DFT results

At the SevenNet-0 (machine-learned potential) level, L12 VPd₃ (remark: not the ground state; without LO-TO splitting) shows a top zone-centre optical mode of 178 1/cm.